compound & case & theory & remark & result \\
\hline
F-terminated amorphous HfO$_2$ (6.7 F nm⁻²) & reaction F* + Hf(NMe2)4 → NMe2* + HfF(NMe2)3 (Hf(NMe2)4 = tetrakis(dimethylamido)hafnium), lateral cell area 1.19 nm², under 10 Pa of gas & transition-state theory on HSE06-D3(BJ)//r²SCAN+rVV10 & r2SCAN+rVV10 missed its lab check on sticking probabilities; crowded by its periodic images; one patch of a glass that a learned potential made; the product can fall back, so it assumes a further step that takes 1 s; the slab has a lower form & log10(net TOF / s⁻¹) at 150 °C, without competing reactions -4.8; log10(net TOF / s⁻¹) at 250 °C, without competing reactions -2.0; log10(net TOF / s⁻¹) at 350 °C, without competing reactions 1.9; log10(net TOF / s⁻¹) at 450 °C, without competing reactions 3.9 \\
bare TiN(100) & reaction Mo(CO)6 → Mo(CO)5* + CO* at a full inhibitor layer of acetylacetone (enol) (bound by Hacac → C5H7O2* + ½ H2; 3.4 per nm²), less one molecule per cell,, 1.78 nm² cell, gas at 10 Pa & transition-state theory on rev-vdW-DF2//r²SCAN+rVV10 & not checked against measurements; the product can fall back, so it assumes a further step that takes 1 s; the top may be a constrained point on the way into the layer; with estimated vibrations & log10(net TOF / s⁻¹) at 150 °C, without competing reactions -18.5; log10(net TOF / s⁻¹) at 250 °C, without competing reactions -18.0; log10(net TOF / s⁻¹) at 350 °C, without competing reactions -17.6 \\
θ-TaN(0001) with every next-layer N site taken by NH & reaction N-H* + MoO2Cl2 → N-MoO2Cl* + HCl, lateral cell area 0.89 nm², under 10 Pa of gas & transition-state theory on r²SCAN+rVV10 & this method missed its lab check on sticking probabilities; a structure isn't fully relaxed; crowded by its periodic images; its electronic state is in doubt; the adsorbed molecule is an ion; with estimated vibrations & log10(net TOF / s⁻¹) at 150 °C, without competing reactions -2.1; log10(net TOF / s⁻¹) at 250 °C, without competing reactions -1.8; log10(net TOF / s⁻¹) at 350 °C, without competing reactions -1.5; log10(net TOF / s⁻¹) at 450 °C, without competing reactions -1.4 \\
OCH$_3$-functionalized α-cristobalite SiO$_2$(101) (4.9 groups nm⁻²) & reaction OMe* + MoOCl4 → Cl* + MoOCl3(OMe), lateral cell area 1.63 nm², under 10 Pa of gas & transition-state theory on rev-vdW-DF2//r²SCAN+rVV10 & this method missed its lab check on sticking probabilities & log10(net TOF / s⁻¹) at 150 °C, without competing reactions -11.4; log10(net TOF / s⁻¹) at 250 °C, without competing reactions -9.5; log10(net TOF / s⁻¹) at 350 °C, without competing reactions -8.2; log10(net TOF / s⁻¹) at 450 °C, without competing reactions -7.3 \\
pristine W(110) & reaction Ru(tmm)(CO)3 → C7H5O3Ru* + H* (by C-H scission; Ru(tmm)(CO)3 = tricarbonyl(trimethylenemethane)ruthenium) at a full inhibitor layer of butanethiol (bound by BuSH → C4H9S* + ½ H2; 6.1 per nm²), lateral cell area 1.48 nm², under 10 Pa of gas & transition-state theory on rev-vdW-DF2//r²SCAN+rVV10 & not checked against measurements; a structure isn't fully relaxed; from a constrained structure, not a true saddle; the final products' energy is unknown; with estimated vibrations & log10(net TOF / s⁻¹) at 150 °C, without competing reactions -56.1; log10(net TOF / s⁻¹) at 250 °C, without competing reactions -46.0; log10(net TOF / s⁻¹) at 350 °C, without competing reactions -39.1 \\
bare Cu(111) & reaction HfCl4 → HfCl3* + Cl* at a full inhibitor layer of pinacolborane (bound by HBpin → BC6H12O2* + ½ H2; 2.7 per nm²), less one molecule per cell,, 1.48 nm² cell, gas at 10 Pa & transition-state theory on r²SCAN+rVV10 & not checked against measurements; an unconfirmed saddle; the inhibitors move aside, over an unknown barrier; the product can fall back, so it assumes a further step that takes 1 s; with estimated vibrations & log10(net TOF / s⁻¹) at 150 °C, without competing reactions 4.1; log10(net TOF / s⁻¹) at 250 °C, without competing reactions 3.7; log10(net TOF / s⁻¹) at 350 °C, without competing reactions 3.1 \\
clean (110) surface of NiAl & reaction [C4H9S]* + MoO2Cl2 → Cl* + [C4H9S]MoO2Cl at a full inhibitor layer of butanethiol (bound by BuSH → C4H9S* + ½ H2; 6.5 per nm²), less one molecule per cell,, lateral cell area 0.92 nm², under 10 Pa of gas & transition-state theory on r²SCAN+rVV10 & not checked against measurements; from a constrained structure, not a true saddle; the adsorbed precursor is ionized, so this holds only at about one per cell; the products lie above the transition state; the reference layer relaxed to a lower form; the top may be a constrained point on the way into the layer; with estimated vibrations & log10(net TOF / s⁻¹) at 250 °C, without competing reactions 3.5; log10(net TOF / s⁻¹) at 400 °C, without competing reactions 3.6; log10(net TOF / s⁻¹) at 550 °C, without competing reactions 3.1 \\
pristine Mo(110) & reaction MoF6 → MoF5* + F* at a full inhibitor layer of butanethiol (bound by BuSH → C4H9S* + ½ H2; 5.9 per nm²), lateral cell area 1.54 nm², under 10 Pa of gas & transition-state theory on optB88-vdW//r²SCAN+rVV10 & not checked against measurements; each molecule is taken to wait as the bound ion; from a constrained structure, not a true saddle; the adsorbed precursor is ionized, so this holds only at about one per cell; the inhibitors move aside, over an unknown barrier; the product can fall back, so it assumes a further step that takes 1 s; the top may be a constrained point on the way into the layer; with estimated vibrations & log10(net TOF / s⁻¹) at 250 °C, without competing reactions -6.2; log10(net TOF / s⁻¹) at 400 °C, without competing reactions -6.6; log10(net TOF / s⁻¹) at 550 °C, without competing reactions -7.6 \\
amorphous Al$_2$O$_3$ with 7.2×10¹⁴ OH/cm² & reaction MoF6 → MoF5* + F* at a full inhibitor layer of butylphosphonic acid (bound by BuPO3H2 + OH* → PC4H10O3* + H2O; 5.4 per nm²), less one molecule per cell,, lateral cell area 1.11 nm², under 10 Pa of gas & transition-state theory on rev-vdW-DF2//r²SCAN+rVV10 & not checked against measurements; a higher saddle may lie on the way; an unconfirmed saddle; one patch of a glass that a learned potential made; the product can fall back, so it assumes a further step that takes 1 s; the reference layer relaxed to a lower form; the slab has a lower form; with estimated vibrations & log10(net TOF / s⁻¹) at 250 °C, without competing reactions -7.2 \\
pristine Ru(0001) & reaction Ru(acac)2(CO)2 → Ru(acac)2(CO)* + CO* (Ru(acac)2(CO)2 = bis(acetylacetonato)dicarbonylruthenium) at a full inhibitor layer of bis(dimethylamino)dimethylsilane (bound by SiMe2(NMe2)2 → SiC6H17N2* + ½ H2; 1.9 per nm²), lateral cell area 1.57 nm², under 10 Pa of gas & transition-state theory on optB88-vdW//r²SCAN+rVV10 & not checked against measurements; from a constrained structure, not a true saddle; the inhibitors move aside, over an unknown barrier; the top may be a constrained point on the way into the layer; the top may be too high; with estimated vibrations & log10(net TOF / s⁻¹) at 150 °C, without competing reactions -14.8; log10(net TOF / s⁻¹) at 250 °C, without competing reactions -12.6; log10(net TOF / s⁻¹) at 350 °C, without competing reactions -12.5 \\
pristine C54-TiSi$_2$(001) & reaction C5H4N* + H2O → pyridine + OH* at a full inhibitor layer of pyridine (bound by pyridine → C5H4N* + H*; 3.8 per nm²), lateral cell area 1.57 nm², under 10 Pa of gas & transition-state theory on optB88-vdW//r²SCAN+rVV10 & r2SCAN+rVV10 missed its lab check on layers' densities and losses; other bonds change too; the loss may only thin the layer; the slab has a lower form & log10(net TOF / s⁻¹) at 150 °C, without competing reactions -1.7; log10(net TOF / s⁻¹) at 250 °C, without competing reactions -1.0; log10(net TOF / s⁻¹) at 350 °C, without competing reactions -0.6; log10(net TOF / s⁻¹) at 450 °C, without competing reactions -0.2 \\
Si(100)-(2×1) with two H per dimer, one on each dimer atom & reaction Hf(MeCp)2Me(OMe) → Hf(MeCp)2(OMe)* + Me* (opening one of the surface's Si-Si bonds; Hf(MeCp)2Me(OMe) = methoxo(methyl)bis(methylcyclopentadienyl)hafnium), lateral cell area 1.18 nm², under 10 Pa of gas & transition-state theory on HSE06-D3(BJ)//r²SCAN+rVV10 & r2SCAN+rVV10 missed its lab check on sticking probabilities; from a constrained structure, not a true saddle; the product can fall back, so it assumes a further step that takes 1 s; with estimated vibrations & log10(net TOF / s⁻¹) at 150 °C, without competing reactions -11.0; log10(net TOF / s⁻¹) at 250 °C, without competing reactions -9.6; log10(net TOF / s⁻¹) at 350 °C, without competing reactions -9.7; log10(net TOF / s⁻¹) at 450 °C, without competing reactions -10.6 \\
amorphous Ta$_2$O$_5$ with adsorbed O-Ru(EtCp)* (OH density 4.7 per nm²) from the reaction of Ru(EtCp)(dmpd) with O-H* that releases dimethylpentadiene (Hdmpd) & reaction Ru(EtCp)* + H2 → RuH(EtCp)* + H* (with that H on an atom that held the fragment), lateral cell area 1.27 nm², under 10 Pa of gas & transition-state theory on ωB97M-V//r²SCAN+rVV10 & not checked against measurements; a bond of the adsorbed molecule is much longer than in the gas; one patch of a glass that a learned potential made; the precursor's own reaction is doubtful; the product can fall back, so it assumes a further step that takes 1 s; the slab has a lower form & log10(net TOF / s⁻¹) at 150 °C, without competing reactions -13.4; log10(net TOF / s⁻¹) at 250 °C, without competing reactions -12.9; log10(net TOF / s⁻¹) at 350 °C, without competing reactions -12.5; log10(net TOF / s⁻¹) at 450 °C, without competing reactions -12.3 \\
a-Si$_3$N$_4$ with 4.3 NH$_2$/nm² and 4.3 NH/nm² & reaction N-H* + Ru(EtCp)2 → N-Ru(EtCp)* + EtCpH (Ru(EtCp)2 = bis(ethylcyclopentadienyl)ruthenium) at a full inhibitor layer of phenol (bound by phenol → C6H5O* + H*; 1.7 per nm²), less one molecule per cell,, lateral cell area 1.16 nm², under 10 Pa of gas & transition-state theory on optB88-vdW//r²SCAN+rVV10 & not checked against measurements; an unconfirmed saddle; its edge-sharing tetrahedra may be unusually reactive; one patch of a glass that a learned potential made; the slab has a lower form; with estimated vibrations & log10(net TOF / s⁻¹) at 150 °C, without competing reactions -19.7; log10(net TOF / s⁻¹) at 250 °C, without competing reactions -13.3; log10(net TOF / s⁻¹) at 350 °C, without competing reactions -10.5 \\
pristine Pt(111) & reaction Hf(NMe2)4 → C8H23HfN4* + H* (by C-H scission; Hf(NMe2)4 = tetrakis(dimethylamido)hafnium) at a full inhibitor layer of acetic acid (bound by AcOH → C2H3O2* + ½ H2; 7.2 per nm²), lateral cell area 1.67 nm², under 10 Pa of gas & transition-state theory on rev-vdW-DF2//r²SCAN+rVV10 & not checked against measurements; a product has no bond to the surface, and might desorb; an inhibitor lifts off the surface, over an unknown barrier; an unconfirmed saddle; assumes that the H is carried off; includes a rearrangement of the surface; the inhibitors move aside, over an unknown barrier; with estimated vibrations & log10(net TOF / s⁻¹) at 150 °C, without competing reactions -10.5; log10(net TOF / s⁻¹) at 250 °C, without competing reactions -9.7; log10(net TOF / s⁻¹) at 350 °C, without competing reactions -9.1 \\